[DFT (r2SCAN)] dolomite calcium magnesium carbonate (R3̄, No. 148): high-frequency dielectric constant ε∞ (r2SCAN) = 2.66
[DFT (r2SCAN)] tin(IV) sulfate (Sn(SO₄)₂) (C2/c, No. 15): high-frequency dielectric constant ε∞ (r2SCAN) = 2.58
[DFT (r2SCAN)] Mg2GeO4 (Fd-3m): high-frequency dielectric constant ε∞ (r2SCAN) = 3.17
[DFT (r2SCAN)] NdTeF (P4/nmm): high-frequency dielectric constant ε∞ (r2SCAN) = 7.96
[DFT (r2SCAN)] rhombohedral aluminum carbide: high-frequency dielectric constant ε∞ (r2SCAN) = 7.22
[DFT (r2SCAN)] beta-silver gallium oxide: high-frequency dielectric constant ε∞ (r2SCAN) = 4.77
[DFT (r2SCAN)] Li2InAlTe4 (I-4): high-frequency dielectric constant ε∞ (r2SCAN) = 6.02
[DFT (r2SCAN)] wurtzite gallium nitride (P6₃mc, No. 186): high-frequency dielectric constant ε∞ (r2SCAN) = 5.43 [lab value: electronic permittivity 5.35 (hexagonal, 298 K)]
[DFT (r2SCAN)] Cu₂InAlSe₃S (P1, No. 1): high-frequency dielectric constant ε∞ (r2SCAN) = 8.06
[DFT (r2SCAN)] MgAl2Te2S2 (R-3m): high-frequency dielectric constant ε∞ (r2SCAN) = 5.66
[DFT (r2SCAN)] HgZn₂Se₃ (mercury zinc selenide) (Cc, No. 9): high-frequency dielectric constant ε∞ (r2SCAN) = 7.87
[DFT (r2SCAN)] RbBiZnTe₃ (rubidium bismuth zinc telluride) (Cmcm, No. 63): high-frequency dielectric constant ε∞ (r2SCAN) = 10.62
[DFT (r2SCAN)] MgBeSn₂P₄ (magnesium beryllium tin phosphide) (I4̄, No. 82): high-frequency dielectric constant ε∞ (r2SCAN) = 9.16
[DFT (r2SCAN)] SrMg₂F₆ (strontium magnesium fluoride) (P3̄1m, No. 162): high-frequency dielectric constant ε∞ (r2SCAN) = 1.96
[DFT (r2SCAN)] LaAgZnAs2 (P3m1): high-frequency dielectric constant ε∞ (r2SCAN) = 16.52
[DFT (r2SCAN)] Al2SbP (I-42d): high-frequency dielectric constant ε∞ (r2SCAN) = 9.06
[DFT (r2SCAN)] Mg2Cd3Se5 (I-4m2): high-frequency dielectric constant ε∞ (r2SCAN) = 5.41
[DFT (r2SCAN)] pyrite-type GeN₂: high-frequency dielectric constant ε∞ (r2SCAN) = 6.70
[DFT (r2SCAN)] Ca₂Zr₇O₁₆ (calcium zirconium oxide) (R3̄, No. 148): high-frequency dielectric constant ε∞ (r2SCAN) = 4.48
[DFT (r2SCAN)] Na2HgSiTe4 (I-4): high-frequency dielectric constant ε∞ (r2SCAN) = 6.25
[DFT (r2SCAN)] Cd₃BeTe₄ (cadmium beryllium telluride) (P4̄3m, No. 215): high-frequency dielectric constant ε∞ (r2SCAN) = 7.42
[DFT (r2SCAN)] HgBeSe₂ (mercury beryllium selenide) (I4̄2d, No. 122): high-frequency dielectric constant ε∞ (r2SCAN) = 7.87
[DFT (r2SCAN)] Y₃GaS₆ (yttrium gallium sulfide) (Cmc2₁, No. 36): high-frequency dielectric constant ε∞ (r2SCAN) = 5.98
[DFT (r2SCAN)] ScInS₃ (scandium indium sulfide) (Cmc2₁, No. 36): high-frequency dielectric constant ε∞ (r2SCAN) = 6.19